Relaxed structures from a DFT study of a Ge vacancy near the interface of SiO2 on relaxed Si0.25Ge0.75(001)

They can include metastable forms and reference structures, such as a clean host or a free molecule. Learned potentials proposed many of the starting structures, and made any amorphous part.

A periodic cell (Ge69H4O72Si66), relaxed in r2SCAN:
211
Lattice="11.2212 0 0 0 11.2212 0 0.0683 0.5976 30.4881" pbc="T T T"
H 2.706 8.451 0.01
O 10.719 5.414 0.213
O 11.165 0.337 0.36
O 5.355 9.293 0.428
O 3.636 11.204 0.393
Ge 6.749 1.166 0.507
Ge 1.688 7.483 0.611
Si 4.811 4.826 0.721
Si 6.702 6.386 0.744
Si 0.976 1.509 0.863
Si 10.113 10.409 0.875
Si 9.664 4.425 0.969
Si 5.866 8.382 1.698
Si 2.836 0.438 1.786
Ge 5.73 2.942 1.899
Ge 2.905 5.795 1.904
Ge 8.368 0.172 2.104
Ge 0.143 8.785 2.128
Ge 11.008 2.896 2.305
Ge 8.356 5.781 2.33
Ge 4.238 1.643 3.309
Ge 4.302 7.257 3.275
Ge 7.019 9.792 3.307
Ge 1.457 4.377 3.352
Ge 1.718 10.202 3.437
Ge 9.879 7.308 3.453
Ge 7.071 4.18 3.553
Ge 9.714 1.368 3.798
Si 2.873 3 4.739
Ge 5.596 11.311 4.681
Ge 5.598 5.745 4.792
Ge 0.041 5.791 4.775
Si 2.95 8.633 4.781
Si 8.446 8.623 4.824
Si 8.42 2.915 5.042
Ge 1.45 1.348 5.778
Ge 9.855 10.238 5.905
Si 4.159 4.398 6.148
Ge 7.085 7.149 6.135
Ge 1.436 7.283 6.117
Ge 6.932 1.518 6.227
Si 9.881 4.358 6.182
Si 4.286 9.954 6.173
Ge 0.069 2.824 7.383
Si 11.231 8.739 7.405
Ge 2.791 5.804 7.535
Ge 5.663 8.563 7.544
Ge 2.835 11.366 7.466
Ge 5.541 3.006 7.556
Ge 8.496 5.763 7.562
Ge 8.42 11.351 7.564
Ge 9.843 1.575 8.927
Ge 1.42 4.288 8.884
Ge 9.871 7.297 8.876
Ge 1.425 9.967 8.912
Ge 4.168 1.585 8.97
Ge 7.057 4.35 8.961
Ge 4.212 7.193 8.956
Ge 7.042 9.948 8.992
Si 8.48 2.976 10.337
Ge 11.21 5.742 10.278
Si 2.831 8.59 10.341
Si 2.817 2.995 10.359
Ge 5.607 5.757 10.355
Si 8.452 8.594 10.351
Ge 5.61 11.378 10.366
Ge 11.239 11.373 10.358
Ge 7.083 1.597 11.737
Si 4.204 4.36 11.727
Si 9.817 4.358 11.715
Ge 1.444 7.129 11.688
Ge 7.035 7.19 11.731
Si 4.212 9.966 11.719
Si 9.813 9.962 11.703
Ge 1.447 1.606 11.758
Ge 11.178 8.523 13.038
Ge 5.654 3.047 13.118
Ge 8.421 5.73 13.111
Ge 5.58 8.578 13.148
Ge 2.892 11.387 13.124
Ge 8.478 11.362 13.142
Ge 11.23 3.022 13.166
Ge 2.819 5.711 13.162
Ge 1.384 9.939 14.382
Ge 4.34 1.603 14.546
Ge 9.83 7.094 14.526
Ge 7.081 9.923 14.548
Ge 9.834 1.605 14.589
Ge 6.994 4.456 14.642
Ge 4.134 7.183 14.596
Ge 1.439 4.341 14.69
Si 8.505 8.533 15.912
Si 2.657 8.586 15.89
Ge 0.075 11.341 15.909
Si 2.879 2.87 16.009
Si 8.422 3.014 15.951
Ge 5.761 11.37 15.976
Ge 11.237 5.82 16.107
Ge 5.563 5.916 16.106
Ge 3.77 10.363 16.995
Si 2.037 0.853 17.085
Si 10.306 9.522 17.099
Si 0.828 7.834 17.246
Si 7.223 1.555 17.329
Si 4.266 4.291 17.349
Si 7.055 7.384 17.407
Ge 9.899 4.202 17.451
H 10.919 3.155 17.926
O 8.427 0.925 18.292
O 7.737 6.268 18.366
O 6.487 8.537 18.45
Si 5.543 2.662 18.521
O 3.311 5.078 18.477
H 3.965 10.008 18.466
O 9.901 9.965 18.64
O 1.856 0.796 18.747
O 4.366 1.585 18.933
O 1.016 7.694 18.898
Si 8.876 5.485 19.201
Si 9.007 11.094 19.381
O 0.9 5.198 19.615
Si 2.932 1.569 19.684
Si 2.394 4.614 19.732
O 2.294 3.031 19.816
O 9.944 6.584 19.758
O 6.176 3.174 19.924
Si 6.651 9.153 19.943
Si 0.326 6.675 19.953
O 7.699 10.377 20.022
O 9.943 0.615 20.501
O 8.144 4.805 20.488
O 5.204 9.678 20.486
Si 6.694 4.266 20.977
O 5.588 5.446 21.032
O 7.156 8.011 20.997
O 2.99 5.107 21.141
O 3.191 0.979 21.15
O 3.944 7.506 21.269
O 0.674 7.086 21.472
Si 4.217 5.972 21.695
Si 4.41 8.984 21.729
Si 10.555 11.47 21.97
O 3.124 9.83 22.199
O 10.075 9.948 22.198
O 0.95 11.471 22.173
O 6.834 3.51 22.386
Si 2.557 11.349 22.358
Si 6.94 7.996 22.608
O 5.529 8.767 22.911
O 9.921 1.231 23.085
Si 0.5 6.831 23.055
O 6.927 6.478 23.151
O 4.22 5.809 23.305
O 11.032 5.406 23.393
O 8.132 8.712 23.386
Si 9.675 9.111 23.507
O 10.713 7.912 23.678
O 3.092 0.664 23.79
O 1.919 6.947 23.81
Si 6.56 3.067 23.909
O 5.187 2.239 24.066
Si 9.33 1.93 24.42
O 7.724 2.043 24.352
O 9.929 3.405 24.531
Si 3.214 6.274 24.491
Si 10.168 4.973 24.694
Si 7.186 5.923 24.656
O 6.546 4.435 24.797
O 8.783 5.797 24.842
O 9.751 9.981 24.829
Si 4.078 1.375 24.865
O 2.827 4.983 25.369
O 3.939 7.369 25.43
O 3.19 2.409 25.727
O 6.544 7.003 25.694
O 9.715 1.129 25.774
O 4.759 11.553 25.917
O 11.014 5.251 26.04
Si 10.224 10.846 26.064
O 0.621 10.828 26.193
Si 3.244 3.851 26.435
Si 5.198 7.583 26.427
O 5.209 9.146 26.868
O 4.692 4.154 27.085
Si 4.522 10.585 27.211
O 9.604 10.183 27.409
O 2.918 10.464 27.425
Si 10.775 5.141 27.629
Si 1.43 11.04 27.585
O 2.226 3.836 27.667
O 5.032 6.69 27.769
O 1.331 1.381 27.954
O 9.265 5.625 27.987
O 10.967 3.602 28.146
Si 5.273 5.147 28.216
O 0.619 6.143 28.347
O 6.839 4.753 28.354
Si 1.185 2.903 28.453
O 5.102 11.184 28.622
O 0.655 10.177 28.723
Si 10.315 9.705 28.782
Si 8.103 5.435 29.09
O 10.328 8.119 29.07
Si 0.214 7.056 29.637
O 4.544 4.974 29.651
H 7.561 2.276 29.766
O 7.55 6.831 29.751
O 1.509 2.954 30.03
O 9.515 10.406 29.995
O 8.706 4.479 30.277
Si 5.151 11.354 30.259

A periodic cell (Ge69H4O72Si66, charge -2), relaxed in r2SCAN:
211
Lattice="11.2212 0 0 0 11.2212 0 0.0683 0.5976 30.4881" pbc="T T T"
O 10.676 5.403 0.128
O 11.148 0.322 0.345
O 3.636 11.225 0.28
O 5.355 9.291 0.438
Ge 6.739 1.159 0.513
Ge 1.697 7.403 0.559
Si 4.817 4.797 0.757
Si 6.702 6.37 0.766
Si 1 1.454 0.88
Si 10.125 10.363 0.861
Si 9.672 4.413 0.956
Si 2.836 0.293 1.744
Si 5.863 8.378 1.719
Ge 5.691 2.898 1.95
Ge 2.909 5.764 1.923
Ge 0.184 8.707 2.045
Ge 8.377 0.161 2.08
Ge 11.033 2.908 2.263
Ge 8.366 5.758 2.338
Ge 4.141 1.59 3.316
Ge 4.299 7.25 3.295
Ge 7.033 9.8 3.324
Ge 1.454 4.355 3.394
Ge 9.881 7.321 3.439
Ge 1.621 10.212 3.369
Ge 7.08 4.152 3.568
Ge 9.738 1.385 3.726
Ge 5.577 0.095 4.678
Si 2.91 8.671 4.726
Si 2.765 2.904 4.824
Ge 5.59 5.729 4.8
Ge 0.028 5.801 4.783
Si 8.508 8.681 4.849
Si 8.46 2.897 5.051
Ge 1.179 1.291 5.851
Ge 9.989 10.319 5.92
Si 4.132 4.353 6.126
Ge 7.088 7.193 6.11
Ge 1.444 7.298 6.112
Ge 6.946 1.509 6.225
Si 9.882 4.378 6.222
Si 4.229 9.986 6.16
Si 0.018 8.737 7.431
Ge 2.794 0.218 7.454
Ge 0.109 2.916 7.464
Ge 2.797 5.805 7.528
Ge 5.647 8.604 7.52
Ge 5.54 3.003 7.554
Ge 8.476 5.801 7.561
Ge 8.458 11.358 7.562
Ge 9.837 1.63 8.941
Ge 1.41 4.361 8.949
Ge 4.213 7.216 8.942
Ge 9.875 7.311 8.895
Ge 1.443 9.987 8.916
Ge 4.16 1.584 8.977
Ge 7.048 4.366 8.957
Ge 7.043 9.983 8.981
Ge 11.211 5.793 10.328
Si 2.837 8.611 10.348
Ge 11.233 11.396 10.35
Si 2.827 3.025 10.369
Si 8.471 3.001 10.356
Ge 5.601 5.777 10.35
Si 8.445 8.62 10.351
Ge 5.615 11.404 10.375
Si 4.202 4.387 11.74
Si 9.815 4.382 11.732
Ge 1.442 7.177 11.719
Ge 7.031 7.209 11.728
Si 4.219 9.987 11.726
Si 9.809 9.992 11.705
Ge 1.447 1.627 11.755
Ge 7.077 1.622 11.754
Ge 5.649 3.073 13.132
Ge 8.415 5.753 13.119
Ge 11.175 8.569 13.056
Ge 2.888 11.408 13.127
Ge 11.23 3.037 13.173
Ge 2.817 5.738 13.175
Ge 5.58 8.594 13.153
Ge 8.479 11.387 13.151
Ge 1.38 9.974 14.4
Ge 9.825 7.12 14.53
Ge 4.331 1.628 14.554
Ge 9.835 1.623 14.6
Ge 4.134 7.206 14.61
Ge 7.08 9.94 14.552
Ge 1.439 4.359 14.696
Ge 6.991 4.478 14.655
Si 2.654 8.609 15.903
Si 8.499 8.55 15.923
Ge 0.073 11.367 15.936
Si 2.872 2.889 16.028
Si 8.418 3.03 15.96
Ge 5.754 11.385 15.976
Ge 11.235 5.841 16.108
Ge 5.56 5.936 16.124
Ge 3.764 10.386 17.012
Si 2.031 0.873 17.108
Si 10.306 9.532 17.103
Si 7.218 1.561 17.326
Si 0.827 7.848 17.251
Si 4.267 4.305 17.363
Si 7.053 7.401 17.419
Ge 9.893 4.224 17.453
H 10.91 3.185 17.954
O 8.417 0.926 18.303
O 7.737 6.299 18.4
Si 5.548 2.671 18.52
O 3.321 5.079 18.515
O 6.481 8.553 18.472
H 3.96 10.033 18.485
O 9.889 9.956 18.654
O 1.855 0.814 18.778
O 1.018 7.705 18.91
O 4.37 1.605 18.965
Si 8.88 5.499 19.209
Si 9.002 11.094 19.38
O 0.903 5.205 19.639
Si 2.936 1.579 19.707
Si 2.396 4.619 19.76
O 9.948 6.593 19.787
O 2.297 3.038 19.874
O 6.2 3.172 19.924
Si 0.33 6.687 19.962
Si 6.652 9.164 19.96
O 7.701 10.387 20.05
O 9.953 0.612 20.494
O 8.151 4.82 20.504
O 5.209 9.69 20.517
Si 6.708 4.26 20.981
O 7.156 8.02 21.017
O 5.587 5.426 21.052
O 3.195 0.97 21.169
O 2.982 5.124 21.172
O 3.97 7.505 21.298
O 0.685 7.102 21.482
Si 4.226 5.966 21.72
Si 4.422 8.987 21.755
Si 10.556 11.447 21.958
O 3.127 9.821 22.223
O 10.08 9.921 22.172
O 0.949 11.455 22.183
O 6.858 3.494 22.386
Si 2.558 11.341 22.373
Si 6.946 7.995 22.626
O 5.541 8.777 22.939
O 9.904 1.2 23.068
Si 0.508 6.83 23.06
O 6.919 6.474 23.156
O 4.229 5.796 23.328
O 11.032 5.407 23.382
O 8.146 8.7 23.404
Si 9.688 9.108 23.502
O 10.727 7.912 23.692
O 3.088 0.659 23.804
O 1.925 6.934 23.816
Si 6.566 3.044 23.905
O 5.178 2.239 24.047
O 7.706 1.991 24.349
Si 9.316 1.91 24.397
O 9.87 3.405 24.437
Si 3.211 6.252 24.509
Si 10.153 4.957 24.67
Si 7.186 5.908 24.658
O 6.568 4.411 24.793
O 8.785 5.807 24.826
O 9.779 10.018 24.793
Si 4.088 1.369 24.871
O 2.809 4.955 25.366
O 3.932 7.342 25.451
O 3.208 2.398 25.74
O 6.536 6.977 25.696
O 9.748 1.147 25.756
O 4.792 11.543 25.898
O 10.992 5.165 26.021
Si 10.258 10.86 26.048
O 0.654 10.834 26.162
Si 5.198 7.563 26.442
Si 3.24 3.841 26.454
O 5.228 9.134 26.834
O 4.686 4.173 27.085
Si 4.554 10.575 27.201
O 9.633 10.185 27.375
O 2.947 10.461 27.39
Si 10.754 5.086 27.619
Si 1.458 11.031 27.567
O 2.221 3.819 27.676
O 5.033 6.688 27.788
O 1.352 1.369 27.929
O 9.247 5.577 27.967
O 10.962 3.553 28.14
Si 5.27 5.142 28.244
O 6.834 4.743 28.344
O 0.613 6.097 28.282
Si 1.188 2.876 28.471
O 5.158 11.152 28.595
O 0.68 10.162 28.686
Si 10.339 9.688 28.756
O 10.361 8.097 28.982
Si 8.097 5.415 29.101
Si 0.236 7.022 29.58
O 4.545 4.958 29.668
H 7.505 2.299 29.755
O 7.543 6.812 29.752
O 1.517 2.915 30.034
O 9.53 10.385 29.954
Si 5.17 11.346 30.246
O 8.694 4.453 30.275
H 2.778 8.975 30.445

A periodic cell (Ge69H4O72Si66, charge -4), relaxed in r2SCAN:
211
Lattice="11.2212 0 0 0 11.2212 0 0.0683 0.5976 30.4881" pbc="T T T"
O 10.572 5.519 0.092
O 11.145 0.352 0.326
O 3.581 11.206 0.302
Ge 6.705 1.186 0.519
O 5.351 9.322 0.466
Ge 1.659 7.473 0.596
Si 4.8 4.836 0.76
Si 6.682 6.406 0.764
Si 0.99 1.481 0.894
Si 9.652 4.462 0.946
Si 10.098 10.434 0.908
Si 5.886 8.41 1.744
Si 2.794 0.28 1.789
Ge 2.898 5.811 1.92
Ge 5.664 2.933 1.951
Ge 8.399 0.311 2.119
Ge 0.165 8.781 2.109
Ge 10.994 2.972 2.213
Ge 8.329 5.771 2.346
Ge 4.132 1.595 3.316
Ge 4.322 7.254 3.31
Ge 7.094 9.855 3.321
Ge 1.444 4.369 3.36
Ge 9.867 7.325 3.448
Ge 1.613 10.251 3.492
Ge 7.029 4.185 3.599
Ge 9.919 1.392 3.792
Ge 5.582 0.091 4.676
Si 2.927 8.641 4.715
Si 2.718 2.886 4.804
Ge 5.551 5.703 4.805
Ge 0.025 5.795 4.785
Si 8.483 2.918 4.941
Si 8.528 8.693 4.878
Ge 1.085 1.188 5.733
Ge 10.11 10.218 5.979
Si 4.106 4.305 6.128
Ge 7.078 7.18 6.095
Ge 1.457 7.265 6.132
Ge 7.011 1.5 6.17
Si 9.857 4.363 6.206
Si 4.236 9.961 6.156
Ge 2.744 0.176 7.397
Ge 0.09 2.871 7.409
Ge 5.556 2.943 7.517
Ge 2.792 5.752 7.531
Ge 8.465 5.781 7.55
Ge 5.651 8.584 7.518
Si 11.216 8.631 7.496
Ge 8.495 11.313 7.515
Ge 4.14 1.533 8.933
Ge 9.831 1.601 8.92
Ge 1.388 4.302 8.932
Ge 7.04 4.328 8.937
Ge 4.211 7.184 8.934
Ge 9.87 7.23 8.942
Ge 1.443 9.934 8.912
Ge 7.065 9.967 8.961
Si 2.828 2.982 10.345
Si 8.465 2.967 10.347
Ge 5.598 5.739 10.337
Ge 11.2 5.716 10.348
Si 8.444 8.59 10.349
Ge 11.23 11.36 10.329
Si 2.84 8.578 10.353
Ge 5.603 11.368 10.35
Ge 1.447 1.588 11.741
Ge 7.063 1.586 11.74
Si 4.197 4.349 11.727
Si 9.81 4.324 11.747
Ge 1.437 7.133 11.714
Ge 7.03 7.173 11.722
Si 4.226 9.951 11.723
Si 9.81 9.962 11.701
Ge 5.646 3.043 13.126
Ge 8.416 5.72 13.118
Ge 11.176 8.538 13.052
Ge 2.889 11.374 13.118
Ge 8.477 11.359 13.145
Ge 11.232 2.988 13.178
Ge 2.818 5.704 13.171
Ge 5.586 8.563 13.153
Ge 1.377 9.948 14.4
Ge 9.825 7.095 14.531
Ge 4.327 1.6 14.553
Ge 9.834 1.588 14.606
Ge 4.131 7.18 14.606
Ge 7.084 9.912 14.555
Ge 1.44 4.324 14.694
Ge 6.985 4.452 14.656
Si 8.508 8.532 15.933
Si 2.652 8.584 15.902
Ge 0.077 11.341 15.947
Si 2.873 2.865 16.038
Si 8.415 3.006 15.958
Ge 5.756 11.359 15.98
Ge 11.242 5.818 16.108
Ge 5.559 5.922 16.127
Ge 3.764 10.359 17.017
Si 2.036 0.848 17.12
Si 10.316 9.507 17.113
Si 7.22 1.541 17.326
Si 0.83 7.827 17.253
Ge 9.89 4.207 17.45
Si 4.264 4.292 17.363
Si 7.053 7.39 17.421
H 10.896 3.174 17.987
O 8.418 0.915 18.321
O 7.728 6.295 18.424
Si 5.555 2.668 18.512
O 3.316 5.061 18.531
O 6.491 8.549 18.484
H 3.952 10.006 18.495
O 9.9 9.936 18.672
O 1.865 0.803 18.799
O 1.03 7.687 18.92
O 4.381 1.604 18.983
Si 8.883 5.488 19.205
Si 9.017 11.082 19.384
Si 2.947 1.574 19.716
O 0.903 5.195 19.688
Si 2.398 4.609 19.779
O 9.948 6.584 19.791
O 2.299 3.028 19.91
O 6.205 3.176 19.922
Si 0.328 6.684 19.972
Si 6.669 9.159 19.966
O 7.723 10.376 20.075
O 9.973 0.609 20.495
O 8.162 4.816 20.516
O 5.23 9.693 20.534
Si 6.714 4.261 20.976
O 7.164 8.01 21.024
O 5.596 5.433 21.055
O 3.217 0.967 21.182
O 2.993 5.124 21.187
O 3.979 7.51 21.305
O 0.661 7.134 21.492
Si 4.237 5.97 21.724
Si 4.44 8.988 21.766
Si 10.575 11.468 21.962
O 3.15 9.824 22.245
O 10.073 9.956 22.212
O 0.969 11.451 22.188
O 6.852 3.499 22.386
Si 2.578 11.345 22.386
Si 6.96 7.984 22.631
O 5.559 8.771 22.95
O 9.945 1.252 23.057
Si 0.513 6.877 23.074
O 6.929 6.465 23.166
O 4.245 5.808 23.334
O 11.026 5.465 23.409
O 8.167 8.678 23.406
Si 9.69 9.14 23.54
O 10.772 7.982 23.736
O 3.1 0.672 23.816
O 1.948 6.964 23.795
Si 6.58 3.052 23.907
O 5.195 2.245 24.056
O 7.726 1.994 24.33
Si 9.338 1.951 24.384
O 9.851 3.459 24.417
Si 3.221 6.277 24.507
Si 10.155 5 24.699
Si 7.192 5.923 24.679
O 6.599 4.413 24.802
O 9.708 10.053 24.832
Si 4.095 1.39 24.887
O 8.792 5.855 24.858
O 2.803 4.986 25.36
O 3.934 7.376 25.44
O 9.787 1.203 25.74
O 3.212 2.439 25.723
O 6.525 6.995 25.697
O 4.795 11.575 25.92
O 11.001 5.175 26.045
O 0.64 10.824 26.146
Si 10.246 10.904 26.065
Si 5.19 7.592 26.449
Si 3.238 3.876 26.454
O 5.225 9.163 26.828
O 4.686 4.211 27.069
Si 4.544 10.599 27.225
O 9.613 10.296 27.412
O 2.932 10.477 27.361
Si 1.45 11.063 27.551
O 2.215 3.854 27.667
Si 10.758 5.119 27.653
O 1.349 1.415 27.844
O 5.011 6.716 27.784
O 9.242 5.604 27.957
O 10.97 3.584 28.169
Si 5.268 5.17 28.247
O 6.836 4.791 28.307
O 0.614 6.135 28.301
Si 1.197 2.894 28.473
O 5.124 11.163 28.619
O 0.672 10.241 28.693
Si 10.332 9.759 28.781
O 10.375 8.161 28.899
Si 8.09 5.453 29.1
Si 0.219 7.097 29.582
H 7.4 2.331 29.721
O 4.543 4.974 29.66
O 7.528 6.848 29.736
O 1.571 2.882 30.017
O 9.526 10.401 29.999
O 8.675 4.48 30.259
Si 5.136 11.378 30.289
H 2.738 9.027 30.445

A periodic cell (Ge69H4O72Si66, charge -1, net moment 1 μB), relaxed in r2SCAN:
211
Lattice="11.2212 0 0 0 11.2212 0 0.0683 0.5976 30.4881" pbc="T T T"
O 10.721 5.372 0.166
O 3.687 0.029 0.33
O 11.177 0.312 0.359
O 5.352 9.278 0.432
Ge 1.718 7.407 0.547
Ge 6.813 1.136 0.561
Si 4.837 4.793 0.739
Si 6.716 6.366 0.75
Si 0.998 1.474 0.876
Si 10.136 10.37 0.872
Si 9.682 4.394 0.962
Si 5.883 8.371 1.702
Si 2.864 0.374 1.75
Ge 5.735 2.904 1.931
Ge 2.934 5.773 1.901
Ge 0.163 8.68 2.029
Ge 8.453 0.161 2.175
Ge 11.038 2.882 2.31
Ge 8.373 5.75 2.326
Ge 4.192 1.625 3.321
Ge 4.334 7.23 3.283
Ge 7.031 9.794 3.314
Ge 1.744 10.073 3.272
Ge 1.469 4.381 3.356
Ge 9.88 7.296 3.441
Ge 7.105 4.143 3.568
Ge 9.869 1.343 3.906
Ge 5.592 0.1 4.675
Si 2.958 8.623 4.741
Si 2.824 2.986 4.78
Ge 5.616 5.712 4.793
Ge 0.039 5.792 4.778
Si 8.448 8.614 4.827
Si 8.476 2.9 5.061
Ge 1.24 1.444 5.783
Ge 9.857 10.228 5.908
Si 4.151 4.389 6.141
Ge 7.056 7.171 6.133
Ge 1.438 7.296 6.106
Si 4.233 9.997 6.148
Ge 6.94 1.526 6.221
Si 9.87 4.4 6.223
Ge 2.748 0.208 7.408
Si 11.225 8.744 7.406
Ge 0.088 2.932 7.453
Ge 2.793 5.82 7.529
Ge 5.628 8.612 7.525
Ge 8.431 0.147 7.561
Ge 5.535 3.009 7.552
Ge 8.464 5.803 7.571
Ge 4.128 1.59 8.945
Ge 9.837 1.62 8.928
Ge 1.413 4.365 8.937
Ge 4.204 7.223 8.948
Ge 9.858 7.319 8.886
Ge 1.415 9.996 8.899
Ge 7.04 4.365 8.963
Ge 7.028 9.98 8.982
Si 8.466 2.996 10.344
Ge 11.2 5.795 10.311
Si 2.821 8.62 10.335
Si 8.435 8.624 10.349
Ge 11.223 11.399 10.35
Si 2.817 3.023 10.359
Ge 5.594 5.779 10.35
Ge 5.588 11.406 10.354
Ge 7.06 1.622 11.736
Si 4.194 4.387 11.732
Si 9.806 4.383 11.721
Ge 1.43 7.179 11.706
Ge 7.023 7.211 11.727
Si 4.203 9.991 11.717
Si 9.798 9.994 11.701
Ge 1.437 1.631 11.751
Ge 11.163 8.566 13.048
Ge 5.641 3.074 13.123
Ge 8.407 5.753 13.112
Ge 5.568 8.599 13.146
Ge 2.878 11.411 13.122
Ge 8.462 11.389 13.14
Ge 11.22 3.042 13.166
Ge 2.808 5.741 13.164
Ge 1.37 9.973 14.392
Ge 4.325 1.628 14.547
Ge 9.817 7.119 14.525
Ge 7.07 9.943 14.546
Ge 9.823 1.625 14.59
Ge 6.984 4.478 14.648
Ge 4.125 7.206 14.601
Ge 1.43 4.363 14.689
Si 2.645 8.609 15.894
Si 8.491 8.552 15.915
Ge 0.062 11.367 15.924
Si 2.865 2.891 16.017
Si 8.411 3.033 15.954
Ge 5.748 11.388 15.973
Ge 11.226 5.842 16.104
Ge 5.553 5.936 16.115
Ge 3.757 10.386 17
Si 2.024 0.874 17.097
Si 10.296 9.536 17.099
Si 0.818 7.85 17.247
Si 7.215 1.565 17.326
Ge 9.889 4.222 17.449
Si 4.261 4.304 17.355
Si 7.047 7.401 17.414
H 10.909 3.179 17.934
O 8.416 0.933 18.297
O 7.734 6.293 18.384
Si 5.539 2.671 18.519
O 3.317 5.083 18.501
O 6.477 8.55 18.464
H 3.954 10.03 18.472
O 9.884 9.964 18.646
O 1.848 0.812 18.763
O 4.363 1.599 18.949
O 1.009 7.705 18.902
Si 8.873 5.498 19.206
Si 8.996 11.099 19.38
O 0.9 5.204 19.621
Si 2.929 1.577 19.697
Si 2.393 4.62 19.749
O 2.293 3.038 19.849
O 9.943 6.59 19.778
O 6.181 3.178 19.923
Si 0.326 6.683 19.956
Si 6.644 9.165 19.954
O 7.69 10.391 20.036
O 9.942 0.611 20.5
O 8.141 4.816 20.496
O 5.199 9.688 20.504
Si 6.697 4.263 20.981
O 5.583 5.436 21.05
O 7.153 8.025 21.011
O 3.187 0.973 21.16
O 2.98 5.118 21.16
O 3.954 7.506 21.284
O 0.686 7.089 21.476
Si 4.217 5.971 21.712
Si 4.41 8.987 21.744
Si 10.551 11.451 21.964
O 3.117 9.824 22.212
O 10.082 9.922 22.182
O 0.944 11.465 22.181
O 6.844 3.495 22.385
Si 2.552 11.345 22.367
Si 6.938 8.004 22.621
O 5.527 8.774 22.929
O 9.898 1.198 23.08
Si 0.5 6.816 23.054
O 6.924 6.482 23.153
O 4.22 5.808 23.321
O 11.034 5.386 23.375
O 8.13 8.722 23.402
Si 9.681 9.1 23.502
O 10.698 7.884 23.672
O 3.087 0.658 23.799
O 1.912 6.934 23.823
Si 6.559 3.051 23.907
O 5.18 2.232 24.058
Si 9.318 1.905 24.413
O 7.711 2.016 24.359
O 9.906 3.386 24.485
Si 3.208 6.261 24.507
Si 10.16 4.949 24.671
Si 7.184 5.912 24.653
O 6.548 4.423 24.789
O 8.783 5.784 24.824
O 9.795 9.98 24.813
Si 4.082 1.365 24.871
O 2.82 4.964 25.373
O 3.934 7.352 25.449
O 3.198 2.397 25.737
O 6.542 6.986 25.695
O 9.727 1.117 25.767
O 4.774 11.54 25.912
O 11.004 5.199 26.017
Si 10.253 10.838 26.061
O 0.649 10.829 26.191
Si 3.245 3.839 26.448
Si 5.2 7.567 26.439
O 5.223 9.133 26.86
O 4.694 4.153 27.084
Si 4.55 10.578 27.218
O 9.629 10.162 27.394
O 2.946 10.461 27.435
Si 10.765 5.1 27.609
Si 1.453 11.028 27.592
O 2.231 3.821 27.678
O 5.041 6.678 27.781
O 1.351 1.367 27.96
O 9.258 5.588 27.968
O 10.967 3.565 28.129
Si 5.28 5.132 28.23
O 6.844 4.731 28.349
O 0.614 6.111 28.295
Si 1.189 2.885 28.466
O 5.162 11.171 28.611
O 0.672 10.158 28.714
Si 10.33 9.685 28.779
O 10.349 8.097 29.048
Si 8.109 5.408 29.092
Si 0.232 7.013 29.601
O 4.556 4.951 29.661
O 7.56 6.807 29.747
H 7.604 2.265 29.814
O 1.502 2.941 30.038
O 9.523 10.399 29.976
O 8.714 4.45 30.27
Si 5.206 11.348 30.257
H 2.776 9.005 30.439
